Simulation summary

According to EAM (force field), tetragonal ordered W0.5Mo0.5Pd2 (#123) (+4.5% shear deformation between [001] and [110]) has an elastic strain energy of 5.161 meV atom⁻¹ and a shearing stress of 2.342 GPa.
According to DFT (r2SCAN), tetragonal SrCoSn2Ge (#107) has a V/N of 22 Å3/atom.
At the HSE06@PBE level, a 2D slab of SnPbSe2 shows a calculated band-gap energy of 2.0 eV.
At the PET-OMat-S (machine-learned potential) level, tetragonal CaPd5AlGa (#107) shows a lowest zone-centre optic mode frequency (negative when imaginary) of 87.73 1/cm.
At the rev-vdW-DF2 level, monoclinic SrBi2O4 (#12) ((100) plane strained biaxially by -3%) shows an elastic strain energy of 8.623 meV atom⁻¹ and a mean in-plane normal stress in the tension-positive convention of -2.294 GPa.
At the DFT-PBEsol level, monoclinic ordered Zn0.4Cd0.6Se0.2Te0.8 (#8) shows an average electron effective mass of 0.06 mₑ.
At the PBEsol+DMFT level, cubic RuPtAgAl (#216) shows a largest persistent d-electron local moment in the paramagnet of 0.498 Bohr magnetons, a maximum instantaneous local moment of a d shell of 1.570 Bohr magnetons and a QP mass enhancement of 1.324.
According to LAK, monoclinic C5H13Cl3N2Mn (#4) has a calculated band-gap energy of 4.2 eV.